First-principles data

Formula	Case	Functional	Remark	C 1s core-electron binding energy (CEBE) from the adsorbate-free substrate's vacuum level on a scale anchored to one measured line [eV]
hydroxyl-covered monoclinic ZrO₂(1̄11) with a bridging OH density of 4.5 × 10¹⁴ cm⁻²	C atom (in C5H9O2; bonded to 2 O and C) of reacted tBuCOOH (split into C5H9O2 (on Zr) and H (on O)), coverage 0.75 per nm²	r2SCAN ΔSCF on r2SCAN+rVV10 geometries	its lab check passed, but had no case like this; other products may be lower; less sure, as electrons probably drifted into a level that the hole pulls down	293.07